DFT results

transition-state theory on r2SCAN+rVV10 gives the reaction C6H6N* + H2 → aniline + H* at a full inhibitor layer of aniline (bound by aniline → C6H6N* + ½ H2; 2.6 per nm²) on Mo (110), bare (cell footprint 1.54 nm², gas pressure set to 10 Pa) (remark: this method missed its lab check on layers' densities and losses; a higher saddle may lie on the way; the loss may only thin the layer) a log10 of the net rate per site in s⁻¹, ignoring competing reactions (150 °C) of -22.2, a log10 of the net rate per site in s⁻¹, ignoring competing reactions (250 °C) of -16.2, a log10 of the net rate per site in s⁻¹, ignoring competing reactions (350 °C) of -12.3 and a log10 of the net rate per site in s⁻¹, ignoring competing reactions (450 °C) of -9.4.
ωB97X-D3(BJ) gives the gas-phase oxidative addition RhCl(PF3) + H2O → RhH(OH)Cl(PF3) (remark: a species has a lower, rearranged form) a reaction entropy at 298 K and 1 bar of -152.1 J/(mol K) and a zero-point contribution to the reaction enthalpy of 3.4 kJ/mol.
LAK on r2SCAN geometries predicts that an O atom (bonded to 1 In, 1 Ga and 1 Zn; 3.28 Å from the defect) at interstitial H (charge -1; as H on metal; nearest metals In at 1.9 Å, In at 2.3 Å, Ga at 3.2 Å, In at 3.2 Å and In at 3.3 Å) in InGaZnO4 in a low-density amorphous state at 5.53 g/cm³ (remark: such values missed their lab check; a learned potential made the glass; usually not the lowest form at this charge) has a quadrupole coupling C_Q of ¹⁷O of 5.46 MHz.
DFT (r2SCAN) gives a freestanding 0.78-nm-thick (111)-oriented thin film of Ir-Al compound IrAl (Pm-3m, cubic) (9-layer slab, Al-terminated on both sides) a relaxed interlayer spacing (layers 1 and 2 from the top) of 0.829 Å, a relaxed interlayer spacing (layers 2 and 3 from the top) of 0.633 Å and a relaxed interlayer spacing (layers 3 and 4 from the top) of 1.097 Å.
ωB97X-D3(BJ) gives gaseous TaF5(SMe2)⁻ (doublet, anion of: (dimethyl sulfide)pentafluorotantalum) a shortest Ta-F distance (center to ligand) of 1.922 Å, a longest Ta-F distance (center to ligand) of 2.005 Å, a Ta-S distance of 2.578 Å, a smallest F-Ta-F angle of 89 degrees, a largest F-Ta-F angle of 177 degrees and a smallest F-Ta-S angle of 80 degrees.
r2SCAN+rVV10 gives wz-AlN:Ca,Ta with 16.7% Ca and 8.33% Ta as percentages of all cation sites (fully relaxed, one Al36Ca8Ta4N48 SQS, uniform switching through the layered hexagonal (P6_3/mmc) structure) a volume per cation site (at the transition state) of 22.04 Å³, a c/a ratio (at the transition state) of 1.253 and a calculated band gap (at the transition state) of 1.25 eV.
transition-state theory on r2SCAN+rVV10 gives the reaction [C4H12NSi]H* + MoCl5 → [C4H12NSi]MoCl4* + HCl at a full inhibitor layer of bis(dimethylamino)dimethylsilane (bound by SiMe2(NMe2)2 + 2 H* → SiC4H13N* + C2H7N; 2.0 per nm²), less one molecule per cell, on a-WO3 surface (4.1 OH nm⁻²) representing the native oxide of tungsten (cell footprint 1.46 nm², gas pressure set to 10 Pa) (remark: not checked against measurements; from a constrained structure, not a true saddle; one patch of a glass that a learned potential made; with estimated vibrations) a log10 of the prefactor of the reaction from the adsorbed state in s⁻¹ (400 °C) of 13.2 and a log10 of the rate constant of the reaction from the adsorbed state in s⁻¹ (400 °C) of -13.2.
optB88-vdW//rev-vdW-DF2 gives SiFI2 adsorbed on Si-terminated PtSi(011) (axes b < a < c) (remark: the same calculation in rev-vdW-DF2 missed its lab check) a formation energy (against HF(g), SiH4(g), HI(g) and H2(g)) of -3.92 eV.